* bcc indium, +1% uniaxial strain along [111]: PBEsol density of states within about 0.2 eV of the Fermi level 0.451 states/eV per atom, mean Fermi velocity 15.29 10⁵ m/s, energy relative to the unstrained cell 0.366 meV/atom, uniaxial stress, positive in tension 0.361 GPa